Computed values

Sr2CoO3 in #12, transition: Curie | r²SCAN linear response, Monte Carlo | Curie temperature by linear response 60 K